BaCdMg (#187), in the unit cell of BaMgAg by HSE06 (remark: without LO-TO splitting) => highest-frequency Γ mode without LO–TO splitting 210 cm-1
CInTi₂Zr (#123) by N12 (remark: without LO-TO splitting) => highest-frequency Γ mode without LO–TO splitting 648 cm-1
CHfN₃Nb₃ (#99) by PBEsol => density of electronic states g(E) within roughly 0.2 eV on either side of the Fermi level 0.421 states/eV per atom, G_H 167.8 GPa, aggregate Young's modulus Y (VRH) 426.6 GPa, C11 561.9 GPa, C12 268.4 GPa, C13 126.5 GPa
AuCuV₂ (#123) by LDA => density of electronic states g(E) within roughly 0.2 eV on either side of the Fermi level 1.070 states/eV per atom, mean Fermi velocity ⟨v_F⟩ 3.108 10⁵ m/s
Ag₂C₃CuN₃SSe₂ (#8) by LDA => hole effective mass m_h* harmonically averaged over directions 0.527 m_e, mixing energy relative to CuAg₂C₃N₃S₃ and CuAg₂C₃N₃Se₃ in the Cm structure 1.383 meV/atom
HfO₃Sn (#160) by PBEsol => conduction-band effective mass 0.38 m_e
C₂HfZr₂ (#12) by HSE12s => theoretical VBM–CBM gap 0.00 eV
Ca₅MgSe₆ (#8) by MACE-MPA-0 (machine-learned potential) => G_H 5.76 GPa, aggregate Young's modulus Y (VRH) 16.29 GPa, maximum zone-centre phonon frequency ω_max of the modelled cell 230.6 cm-1, mixing energy relative to MgSe and CaSe in the F4̄3m structure 13.74 meV/atom, Poisson's ratio (Voigt–Reuss–Hill average) 0.413, polycrystalline longitudinal elastic wave velocity v_l 3.738 km s⁻¹
AlSe₃TeTlZn (#1), (001) in-plane biaxial strain of -1.5%, no out-of-plane cell relaxation by GLLB-SC => theoretical VBM–CBM gap 1.15 eV
Cu2NiSiSe2Te2 (C2) by PET-OMat-S (machine-learned potential) => G_H 18.24 GPa, aggregate Young's modulus Y (VRH) 49.86 GPa, Poisson's ratio (Voigt–Reuss–Hill average) 0.367, polycrystalline longitudinal elastic wave velocity v_l 3.918 km s⁻¹, transverse sound velocity v_t of the polycrystalline aggregate 1.797 km s⁻¹, Debye characteristic temperature from elastic data 211.9 K
Mg6SO3Se2 (P1) by r2SCAN => conduction-band effective mass 0.26 m_e
Al₄As₅B (#82) by GFN1-xTB (tight binding) => C44 47.32 GPa, Poisson's ratio (Voigt–Reuss–Hill average) 0.303, empirically estimated Vickers hardness 5.359 GPa, polycrystalline longitudinal elastic wave velocity v_l 5.477 km s⁻¹, transverse sound velocity v_t of the polycrystalline aggregate 2.912 km s⁻¹, Debye characteristic temperature from elastic data 359.5 K